With r²SCAN, we obtain for ZnMgLaSr (F-43m, cubic) an interband imaginary permittivity ε″ at 0.5 eV of 52, an interband imaginary permittivity ε″ at 0.75 eV of 46, an interband imaginary permittivity ε″ at 1 eV of 26, an interband imaginary permittivity ε″ at 1.25 eV of 15, an interband imaginary permittivity ε″ at 1.5 eV of 21 and an interband imaginary permittivity ε″ at 2 eV of 20. With r2SCAN+rVV10, we obtain for BiSb2Se4 (Cmcm, orthorhombic) an interband imaginary permittivity ε″ at 3 eV of 19 and an interband imaginary permittivity ε″ at 5 eV of 5.2. Calculations on Zn2IrBa2 (C2/m, monoclinic) with r²SCAN yield an interband imaginary permittivity ε″ at 0.5 eV of 42, an interband imaginary permittivity ε″ at 0.75 eV of 34, an interband imaginary permittivity ε″ at 1 eV of 22, an interband imaginary permittivity ε″ at 1.25 eV of 18, an interband imaginary permittivity ε″ at 1.5 eV of 18 and an interband imaginary permittivity ε″ at 2 eV of 15. Calculations on Pt3Co2 (I4/mmm, tetragonal) with r²SCAN yield an interband imaginary permittivity ε″ at 3 eV of 13 and an interband imaginary permittivity ε″ at 5 eV of 6.3. Calculations on La6Ge3TeSe2 (C2/m, monoclinic) with r2SCAN+rVV10 yield an interband imaginary permittivity ε″ at 0.5 eV of 18, an interband imaginary permittivity ε″ at 0.75 eV of 14, an interband imaginary permittivity ε″ at 1 eV of 13, an interband imaginary permittivity ε″ at 1.25 eV of 12, an interband imaginary permittivity ε″ at 1.5 eV of 11 and an interband imaginary permittivity ε″ at 2 eV of 7.3. Calculations on GaNi3Sc2 (P63/mmc, hexagonal) with r²SCAN yield an interband imaginary permittivity ε″ at 0.5 eV of 51, an interband imaginary permittivity ε″ at 0.75 eV of 43, an interband imaginary permittivity ε″ at 1 eV of 35, an interband imaginary permittivity ε″ at 1.25 eV of 39, an interband imaginary permittivity ε″ at 1.5 eV of 30 and an interband imaginary permittivity ε″ at 2 eV of 24. With r²SCAN, we obtain for Ga4NiCo2Mn (R-3m, rhombohedral) an interband imaginary permittivity ε″ at 3 eV of 12 and an interband imaginary permittivity ε″ at 5 eV of 9.6. With r²SCAN, we obtain for RuCoMn2 (P4/mmm, tetragonal) an interband imaginary permittivity ε″ at 3 eV of 21 and an interband imaginary permittivity ε″ at 5 eV of 7.4. Calculations on AgZr2Sc (Cm, monoclinic) with r²SCAN yield an interband imaginary permittivity ε″ at 0.5 eV of 77, an interband imaginary permittivity ε″ at 0.75 eV of 50, an interband imaginary permittivity ε″ at 1 eV of 48, an interband imaginary permittivity ε″ at 1.25 eV of 34, an interband imaginary permittivity ε″ at 1.5 eV of 31 and an interband imaginary permittivity ε″ at 2 eV of 24. With r²SCAN, we obtain for MgIr3 (Imm2) an interband imaginary permittivity ε″ at 3 eV of 21 and an interband imaginary permittivity ε″ at 5 eV of 6.8. Calculations on RhRuFeTi (F-43m, cubic) with r²SCAN yield an interband imaginary permittivity ε″ at 3 eV of 27 and an interband imaginary permittivity ε″ at 5 eV of 9.7. Calculations on Ni2Ti4Zr (Cmmm, orthorhombic) with r²SCAN yield an interband imaginary permittivity ε″ at 0.5 eV of 56, an interband imaginary permittivity ε″ at 0.75 eV of 50, an interband imaginary permittivity ε″ at 1 eV of 33, an interband imaginary permittivity ε″ at 1.25 eV of 37, an interband imaginary permittivity ε″ at 1.5 eV of 33 and an interband imaginary permittivity ε″ at 2 eV of 26. Calculations on Al8CuIr2 (Immm, orthorhombic) with r²SCAN yield an interband imaginary permittivity ε″ at 0.5 eV of 62, an interband imaginary permittivity ε″ at 0.75 eV of 39, an interband imaginary permittivity ε″ at 1 eV of 36, an interband imaginary permittivity ε″ at 1.25 eV of 25, an interband imaginary permittivity ε″ at 1.5 eV of 22 and an interband imaginary permittivity ε″ at 2 eV of 27. Calculations on KTaSe3 (P63mc) with r2SCAN+rVV10 yield an interband imaginary permittivity ε″ at 3 eV of 3.8 and an interband imaginary permittivity ε″ at 5 eV of 5.4. Calculations on RhAuZn2 (I4/mmm) with r²SCAN yield an interband imaginary permittivity ε″ at 0.5 eV of 20, an interband imaginary permittivity ε″ at 0.75 eV of 17, an interband imaginary permittivity ε″ at 1 eV of 15, an interband imaginary permittivity ε″ at 1.25 eV of 15, an interband imaginary permittivity ε″ at 1.5 eV of 15 and an interband imaginary permittivity ε″ at 2 eV of 13. With r²SCAN, we obtain for La8CuAu2 (C2/m) an interband imaginary permittivity ε″ at 3 eV of 8.1 and an interband imaginary permittivity ε″ at 5 eV of 5.0. Calculations on GaIr5Ti4 (P4/mmm, tetragonal) with r²SCAN yield an interband imaginary permittivity ε″ at 0.5 eV of 40, an interband imaginary permittivity ε″ at 0.75 eV of 21, an interband imaginary permittivity ε″ at 1 eV of 11, an interband imaginary permittivity ε″ at 1.25 eV of 16, an interband imaginary permittivity ε″ at 1.5 eV of 21 and an interband imaginary permittivity ε″ at 2 eV of 26. With r²SCAN, we obtain for Ni4YbCaGe2 (P-6m2, hexagonal) an interband imaginary permittivity ε″ at 3 eV of 7.6 and an interband imaginary permittivity ε″ at 5 eV of 5.8. With r²SCAN, we obtain for Al10Co2Sc (Cmcm, orthorhombic) an interband imaginary permittivity ε″ at 0.5 eV of 77, an interband imaginary permittivity ε″ at 0.75 eV of 61, an interband imaginary permittivity ε″ at 1 eV of 52, an interband imaginary permittivity ε″ at 1.25 eV of 37, an interband imaginary permittivity ε″ at 1.5 eV of 38 and an interband imaginary permittivity ε″ at 2 eV of 33. With r²SCAN, we obtain for Ga2AuSc (P4/mmm, tetragonal) an interband imaginary permittivity ε″ at 3 eV of 13 and an interband imaginary permittivity ε″ at 5 eV of 8.4. With r²SCAN, we obtain for SrGa2 (P6/mmm) an interband imaginary permittivity ε″ at 3 eV of 15 and an interband imaginary permittivity ε″ at 5 eV of 6.5. Calculations on ZrNiZn4 (Pmma) with r²SCAN yield an interband imaginary permittivity ε″ at 3 eV of 14 and an interband imaginary permittivity ε″ at 5 eV of 9.1. Calculations on Ga2Mo3VC2 (P3m1, trigonal) with r²SCAN yield an interband imaginary permittivity ε″ at 0.5 eV of 44, an interband imaginary permittivity ε″ at 0.75 eV of 35, an interband imaginary permittivity ε″ at 1 eV of 32, an interband imaginary permittivity ε″ at 1.25 eV of 31, an interband imaginary permittivity ε″ at 1.5 eV of 25 and an interband imaginary permittivity ε″ at 2 eV of 13. With r²SCAN, we obtain for Sn3GaHf5 (P63/mcm, hexagonal) an interband imaginary permittivity ε″ at 0.5 eV of 41, an interband imaginary permittivity ε″ at 0.75 eV of 34, an interband imaginary permittivity ε″ at 1 eV of 23, an interband imaginary permittivity ε″ at 1.25 eV of 20, an interband imaginary permittivity ε″ at 1.5 eV of 16 and an interband imaginary permittivity ε″ at 2 eV of 18. Calculations on Mn4CaP12 (Im-3, cubic) with r²SCAN yield an interband imaginary permittivity ε″ at 3 eV of 20 and an interband imaginary permittivity ε″ at 5 eV of 16. With r²SCAN, we obtain for Zn8Au3Ag2 (C2/m, monoclinic) an interband imaginary permittivity ε″ at 0.5 eV of 100, an interband imaginary permittivity ε″ at 0.75 eV of 60, an interband imaginary permittivity ε″ at 1 eV of 39, an interband imaginary permittivity ε″ at 1.25 eV of 33, an interband imaginary permittivity ε″ at 1.5 eV of 29 and an interband imaginary permittivity ε″ at 2 eV of 16. With r2SCAN+rVV10, we obtain for Ba2Ag3BiSb4 (P-4m2) an interband imaginary permittivity ε″ at 0.5 eV of 11, an interband imaginary permittivity ε″ at 0.75 eV of 8.4, an interband imaginary permittivity ε″ at 1 eV of 11, an interband imaginary permittivity ε″ at 1.25 eV of 13, an interband imaginary permittivity ε″ at 1.5 eV of 18 and an interband imaginary permittivity ε″ at 2 eV of 19. With r²SCAN, we obtain for SnPd2Lu (Fm-3m, cubic) an interband imaginary permittivity ε″ at 0.5 eV of 32, an interband imaginary permittivity ε″ at 0.75 eV of 34, an interband imaginary permittivity ε″ at 1 eV of 22, an interband imaginary permittivity ε″ at 1.25 eV of 12, an interband imaginary permittivity ε″ at 1.5 eV of 22 and an interband imaginary permittivity ε″ at 2 eV of 16. With r²SCAN, we obtain for Hf3GeCN (P-3m1, trigonal) an interband imaginary permittivity ε″ at 3 eV of 11 and an interband imaginary permittivity ε″ at 5 eV of 6.8. Calculations on SnIrSr (C2/m, monoclinic) with r²SCAN yield an interband imaginary permittivity ε″ at 0.5 eV of 27, an interband imaginary permittivity ε″ at 0.75 eV of 25, an interband imaginary permittivity ε″ at 1 eV of 26, an interband imaginary permittivity ε″ at 1.25 eV of 18, an interband imaginary permittivity ε″ at 1.5 eV of 17 and an interband imaginary permittivity ε″ at 2 eV of 17. Calculations on HfSc2Sr3As6 (C2/m, monoclinic) with r2SCAN+rVV10 yield an interband imaginary permittivity ε″ at 3 eV of 5.7 and an interband imaginary permittivity ε″ at 5 eV of 8.9. With r²SCAN, we obtain for Pd6Ag5Ga (Immm) an interband imaginary permittivity ε″ at 3 eV of 9.0 and an interband imaginary permittivity ε″ at 5 eV of 4.6.